Computed values

## tantalum disilicide (TaSi2) in P6222, hexagonal, iridium diffusing by the vacancy mechanism, replacing silicon, with a silicon-site vacancy as its partner
PBEsol on r2SCAN geometries results
remark: the same calculation in r2SCAN missed its lab check
activation energy for diffusion with a frozen-in vacancy concentration: 0.66 eV

## palladium silicide (Pd2Si) in P-62m, hexagonal, hafnium diffusing by the vacancy mechanism, replacing palladium, with a palladium-site vacancy as its partner
r2SCAN results
remark: this method missed its lab check; the whole cell distorts, so it may depend on the cell's size
activation energy for diffusion with a frozen-in vacancy concentration: 1.22 eV

## vanadium nitride (VN) in P-6m2, hexagonal, hafnium diffusing by the vacancy mechanism, replacing vanadium, with a vanadium-site vacancy as its partner
r2SCAN results
remark: this method missed its lab check; a structure wasn't relaxed in its final electronic state
activation energy for diffusion with a frozen-in vacancy concentration: 1.79 eV

## titanium monosilicide (TiSi) in Pnma, orthorhombic, calcium diffusing by the vacancy mechanism, replacing silicon, paired with a silicon vacancy, with b < c < a
r2SCAN results
remark: this method missed its lab check
activation energy for diffusion with a frozen-in vacancy concentration: 1.11 eV

## niobium trialuminide (NbAl3) in I4/mmm, tetragonal, cobalt diffusing by the vacancy mechanism, replacing aluminum, with an aluminum-site vacancy as its partner
PBEsol on r2SCAN geometries results
remark: the same calculation in r2SCAN missed its lab check
activation energy for diffusion with a frozen-in vacancy concentration: 1.43 eV

## tantalum hemicarbide (Ta2C) in P-3m1, trigonal, zirconium diffusing by the vacancy mechanism, replacing tantalum, with a tantalum-site vacancy as its partner
r2SCAN results
remark: this method missed its lab check
activation energy for diffusion with a frozen-in vacancy concentration: 3.27 eV

## Ni2Al3 in P-3m1, trigonal, vanadium diffusing by the vacancy mechanism, replacing nickel, with a nickel-site vacancy as its partner
optB86b-vdW on r2SCAN geometries results
remark: the same calculation in r2SCAN missed its lab check; an upper bound
activation energy for diffusion with a frozen-in vacancy concentration: 1.60 eV

## molybdenum phosphide (MoP) in P-6m2, hexagonal, cadmium diffusing by the vacancy mechanism, replacing phosphorus, with a phosphorus-site vacancy as its partner
r2SCAN results
remark: this method missed its lab check
activation energy for diffusion with a frozen-in vacancy concentration: 1.78 eV